La₄Ga₂O₉ cuspidine(010), top layer 2 Ga, then 2 O, half a layer of O, 2 O and 2 La
functional: r²SCAN
outward displacement of the outermost Ga atoms relative to the slab centre: -0.45 Å

ordered Cd₀.₅Zn₀.₅Se(015) in Pnma, no. 62, top layer CdSe, then Se
functional: r2SCAN+rVV10
outward displacement of the outermost Se atoms relative to the slab centre: 0.51 Å
outward displacement of the outermost Cd atoms relative to the slab centre: -0.47 Å

CuSe in Cmcm, (010) surface, ending in Cu over half a plane of Se, 2 Cu and 2 Se
functional: r²SCAN
outward displacement of the outermost Cu atoms relative to the slab centre: -1.96 Å

BaBAsS₄(001) in Pnma, no. 62, top layer Ba, then 2 S
functional: r2SCAN+rVV10
outward displacement of the outermost Ba atoms relative to the slab centre: -0.36 Å